First-principles data

With HSE06-D3(BJ)//r2SCAN+rVV10, we obtain for the etch step (*N)2TiF2 + HF(g) + H2O(g) → (*N)TiF3 + *NH + H2O(g) (HF breaking the Ti-N back bond, with H2O as the proton's relay; once the site has reacted with 1 HF; Ti in place of the reacting Si atom; the site also has a dative bond to *NH2) on β-Si3N4(0001) with 6.0 NH2 and 6.0 NH per nm² (1.50 nm² cell) (remark: not checked against measurements; a proton is already shared or passed in the adsorbed state) a co-adsorption energy of both molecules before reaction (negative if bound) of -1.29 eV.
Calculations on the etch step (*O)3Si(OCH3) + HF(g) + HF(g) → (*O)3SiF + CH3OH(g) + HF(g) (HF replacing OCH3, with a second HF as the proton's relay) on (101) α-cristobalite SiO$_{2}$ bearing 4.9 OCH$_{3}$ groups per nm² (1.63 nm² cell) with RPBE//r2SCAN+rVV10 (remark: not checked against measurements) yield a co-adsorption energy of both molecules before reaction (negative if bound) of -0.51 eV, a reaction energy (from the separated reactants to the separated products) of -0.58 eV, a reaction energy (from the separated reactants to the adsorbed products, before desorption) of -0.98 eV and a desorption energy of both gaseous products of 0.40 eV.
With rev-vdW-DF2//r2SCAN+rVV10, we obtain for the etch step (*Si)(*SiH)2SiH + H2O(g) + H2O(g) → (*SiH)2SiH(OH) + *SiH + H2O(g) (H2O breaking the Si-Si back bond, with a second H2O as the proton's relay) on H-terminated Si(110) (one H per surface Si atom) (1.25 nm² cell) (remark: not checked against measurements) a co-adsorption energy of both molecules before reaction (negative if bound) of -0.50 eV, a reaction energy (from the separated reactants to the separated products) of -0.16 eV, a reaction energy (from the separated reactants to the separated products, at the best site found) of -0.23 eV, a reaction energy (from the separated reactants to the adsorbed products, before desorption) of -0.52 eV and a desorption energy of the gaseous product of 0.36 eV.
Calculations on the etch step (*NH)2(*O)Si(OH) + H2O(g) + H2O(g) → (*NH)(*O)Si(OH)2 + *NH2 + H2O(g) (H2O breaking the Si-N back bond, with a second H2O as the proton's relay) on amorphous Si2N2O with 1.7 NH2, 3.4 OH and 3.4 NH per nm² (at the Si that starts bonded to O at 1.62, O at 1.66, N at 1.70 and N at 1.73 Å, whose 1.73 Å bond breaks, 1.18 nm² cell) with HSE06-D3(BJ)//r2SCAN+rVV10 (remark: not checked against measurements; one patch of a glass that a learned potential made; one site of one small amorphous model; the surface is metastable, as it has a lower form) yield a co-adsorption energy of both molecules before reaction (negative if bound) of -1.41 eV and a reaction energy (from the separated reactants to the separated products, at the best site found) of -0.89 eV.